Simulation summary

Task: estimate the PBE result for the (110) surface of CoPtAuCu (Pmm2) (8.9 Å film).
Answer: height difference between the highest and lowest nuclei in the film 6.943 Å